monoclinic C12H8Cu2N4S3 in P2/c | r²SCAN+rVV10 shifted to the HSE06 gap | refractive index at long wavelengths: 1.99 | electronic permittivity: 3.96 | refractive index at 589 nm: 2.10 | birefringence at long wavelengths: 0.396 | birefringence at 589 nm: 0.455 | onset of direct absorption at 1 per μm: 2.79 eV